{"formula": "ScVO3", "sg": "Pnma", "case": "uniaxially strained by +1% along [010]", "xc": "r2SCAN+D3(BJ)-ATM", "largest local magnetic moment (spin contribution) [μB]": 1.595}
{"formula": "VB2F8", "sg": "C2/m", "xc": "rev-vdW-DF2", "largest local magnetic moment (spin contribution) [μB]": 2.695}
{"formula": "Sr2OsBiO6", "sg": "R-3", "case": "in the unit cell of Ba2OsBiO6", "xc": "LAK", "remark": "doubtful: the run may have ended in a false, metastable or unconverged electronic or spin state", "largest local magnetic moment (spin contribution) [μB]": 0.000}
{"formula": "MnB (manganese monoboride)", "sg": "Cmcm", "case": "biaxially strained by +0.8% in the (010) plane", "xc": "DFT (LDA)", "remark": "doubtful: the pseudopotential, basis or grid may have caused an error", "largest local magnetic moment (spin contribution) [μB]": 1.908}
{"formula": "Rb4MoS4", "sg": "P-43m", "case": "applied [110]–[001] shear of +2.4%", "xc": "WC", "largest local magnetic moment (spin contribution) [μB]": 1.415}
{"formula": "CsK2MnSe4", "sg": "I-42m", "case": "120° spin spiral", "xc": "B1WC", "largest local magnetic moment (spin contribution) [μB]": 2.445, "energy relative to the solution from a ferromagnetic initial guess [meV per Mn atom]": -9.031}
{"formula": "Ba2UCuO6", "sg": "I4/m", "xc": "PBEsol+U", "largest local magnetic moment (spin contribution) [μB]": 0.543}
{"formula": "TmAgSe2", "sg": "P-42_1m", "xc": "DFT-HSE06", "largest local magnetic moment (spin contribution) [μB]": 1.937}
{"formula": "KLiVF6", "sg": "P312", "xc": "DFT-PBEsol", "largest local magnetic moment (spin contribution) [μB]": 0.957}
{"formula": "VCdBr4", "sg": "C2/m", "case": "120° spin spiral", "xc": "PBEsol+U", "largest local magnetic moment (spin contribution) [μB]": 2.596, "energy relative to the ferromagnetically initialized solution [meV per V atom]": 4.247}
{"formula": "RbMgCrF6", "sg": "P312", "xc": "rMGGAC", "largest local magnetic moment (spin contribution) [μB]": 2.862}
{"formula": "HfZrVS6", "sg": "Cm", "case": "spins antiparallel between neighbouring (001) planes", "xc": "r2SCAN+D3(BJ)", "largest local magnetic moment (spin contribution) [μB]": 1.083, "ΔE with respect to the FM-initialized state [meV per V atom]": 1.99}